crystal & symmetry & case & theory & remark & result \\
\hline
TlAgV$_2$O$_6$ & C2/c, no. 15 & - & r2SCAN & without LO-TO splitting & top zone-centre optical mode 936 cm^-1 \\
ZrSnSe$_4$ & Imm2, no. 44 & calculated at 300 K & r²SCAN+rVV10 & - & κ$_{lat}$ 3.1 W/m-K; lattice thermal conductivity κ$_{pure}$ of isotopically pure material 3.1 W/m-K; lattice contribution to the thermal conductivity with 100 nm grains 2.1 W/m-K; lattice thermal diffusivity (D$_{lat}$) 2.1 mm²/s; isochoric heat capacity per unit volume 1.50 MJ/(m³ K); anharmonic phonon line width in % of frequency (heat-capacity-weighted average) 3.2 \\